{"compound": "PbSe2", "space_group": "I4/mcm", "method": "r2SCAN", "ρ_calc [g/cm3]": 7.41, "signed distance to the hull of all other phases (positive above) [meV per atom]": 43, "atomisation energy per atom [eV atom⁻¹]": 3.03}
{"compound": "ThTiGeO6", "space_group": "Cm", "method": "r2SCAN", "ρ_calc [g/cm3]": 6.53, "signed distance to the hull of all other phases (positive above) [meV per atom]": 40, "atomisation energy per atom [eV atom⁻¹]": 6.56}
{"compound": "La2ScRh3", "space_group": "R-3m", "method": "PBE", "ρ_calc [g/cm3]": 8.41, "signed distance to the hull of all other phases (positive above) [meV per atom]": 86, "atomisation energy per atom [eV atom⁻¹]": 5.69, "total DOS at the Fermi energy [per eV per atom]": 0.50}
{"compound": "Co8PdPt", "space_group": "P4/m", "method": "r2SCAN", "ρ_calc [g/cm3]": 10.87, "atomisation energy per atom [eV atom⁻¹]": 4.74, "total DOS at the Fermi energy [per eV per atom]": 0.889}
{"compound": "Ni4MnO5", "space_group": "I4/m", "method": "r²SCAN+rVV10", "ρ_calc [g/cm3]": 6.65, "signed distance to the hull of all other phases (positive above) [meV per atom]": 32, "atomisation energy per atom [eV atom⁻¹]": 5.09}
{"compound": "Lu2TaO4(AsO4)", "space_group": "I-4m2", "method": "r2SCAN", "ρ_calc [g/cm3]": 7.57, "signed distance to the hull of all other phases (positive above) [meV per atom]": 83, "atomisation energy per atom [eV atom⁻¹]": 6.44}
{"compound": "Bi2SiO5", "space_group": "C2/c", "method": "r2SCAN", "ρ_calc [g/cm3]": 7.10, "signed distance to the hull of all other phases (positive above) [meV per atom]": 65, "atomisation energy per atom [eV atom⁻¹]": 4.86}
{"compound": "Lu2Fe15Al2", "space_group": "R-3m", "method": "PBE", "ρ_calc [g/cm3]": 8.30, "signed distance to the hull of all other phases (positive above) [meV per atom]": 29, "atomisation energy per atom [eV atom⁻¹]": 4.78, "total DOS at the Fermi energy [per eV per atom]": 0.93}
{"compound": "FeAlN2F6", "space_group": "Ima2", "method": "r²SCAN+U", "ρ_calc [g/cm3]": 2.94, "signed distance to the hull of all other phases (positive above) [meV per atom]": 21}
{"compound": "Co2S2BrCl", "space_group": "Pmm2", "method": "r²SCAN+rVV10", "ρ_calc [g/cm3]": 4.42, "signed distance to the hull of all other phases (positive above) [meV per atom]": 74, "atomisation energy per atom [eV atom⁻¹]": 3.76}
{"compound": "Ni9Mo2O16", "space_group": "C2/m", "method": "r²SCAN+U", "ρ_calc [g/cm3]": 5.52, "signed distance to the hull of all other phases (positive above) [meV per atom]": 82}
{"compound": "Ba3Ag3Bi2Sb", "space_group": "P-6m2", "method": "HSE06", "ρ_calc [g/cm3]": 7.09}